Crystal  Space group  System  Functional  Mean atomic volume [Å^3/atom]
Cs4Ge3S3  #42  -  DFT (PBEsol)  35.3
Sb3AsSe3  R3m  +1.2% uniaxial strain along [1-100]  PBE+D3(BJ)  28.8
TiNbAl6  P4/mmm  -  DFT (PBEsol)  15.6
TaNbP2  #25  [010] axis strained uniaxially by +2%  MACE-MPA-0 (machine-learned potential)  15.6
La2NP  R-3m  -4.5% biaxial strain in the (0001) plane  DFT (PBE)  21.6
Ta3NbN4O4  Cm  +3% biaxial strain in the (001) plane  vdW-DF-C09  14.0
C15 ScAl2  #227  -  DFT (PBEsol)  17.8
CsYTi2O6  #123  -  DFT (PBE)  12.4